Calculated properties

1. Cd$_2$Hg$_5$Mg (space group #38), non-spin-polarized: r2SCAN meta-GGA density 11.21 g/cc, E$_{coh}$ 0.79 eV atom⁻¹, N(E$_F$) 0.317 per eV per atom